{"formula": "InGaB2N4", "sg": "I-42m", "case": "neutral B vacancy, 32-atom cell, from the pure elements", "xc": "PBEsol", "formation energy E_f [eV]": 6.07}
{"formula": "ordered Zr0.25Ti0.75Se2", "case": "point defect V_{Se}[0] (next to 2 Ti and 1 Zr) in a sheet, 36-atom cell", "xc": "HISS", "remark": "doubtful", "E_vac − E_CBM [eV]": 5.00}
{"formula": "TlMnVBr6", "sg": "P312", "xc": "r²SCAN", "a [Å]": 6.773, "c-axis lattice parameter [Å]": 7.248}
{"formula": "Ga4BNP4", "sg": "R3m", "case": "point defect Mg_{Ga} (site 4 of 4), 1 in 12", "xc": "HSE06", "theoretical widest band gap in the vicinity of the Fermi level [eV]": 1.565, "theoretical HOMO-LUMO gap [eV]": 0.000}